## bare m-HfO₂(1̄11) surface, surface Hf atom (bonded to 6 O, and to Cl of the adsorbate; 1.3 Å below the adsorbate-free surface's top heavy atom; one of 3 alike) beside reacted SiMe2Cl2 (split into C2H6ClSi (on Hf and O) and Cl (on Hf)), coverage 0.76 × 10¹⁴ cm⁻²
HSE06 ΔSCF on r2SCAN+rVV10 geometries results
remark: its lab check passed, but had no case like this; other products may be lower; less sure for a transition metal in a compound
Hf 4f7/2 core-level shift with respect to the substrate line: 0.15 eV